We ran HSEsol on tetragonal AuPdCuSn in I-4m2 and found that its volume is 15.9 Å³ per atom.
We ran PBEsol on orthorhombic ordered Sc0.25Ga0.5Al0.25N in Pmm2 and found that its bulk modulus K is 176 GPa.
When trigonal Ga2AlPSb2 in P3m1 (ε_biax = +1% in the (10-10) plane) is calculated with PBEsol, the DOS within ~0.2 eV of E_F is 0.045 states/eV per atom, the strain energy is 1.881 meV atom⁻¹ and the mean biaxial stress (tension positive) is 1.162 GPa.
When trigonal SrGaAs in P3m1 (at the lattice parameters of SrGaSb) is calculated with TPSSh, the calculated band gap E_g is 0.89 eV.